First-principles data

Task: estimate the r²SCAN result for dissolved Ni in TiN [Fm-3m] (rich limits set by the pure elements or spontaneous vacancies, ignoring other compounds) (remark: not checked against measurements).
Answer: Q_int (equilibrium, Ti-rich, from the most stable site) 4.73 eV and Q_int (equilibrium, N-rich, from the most stable site) 6.22 eV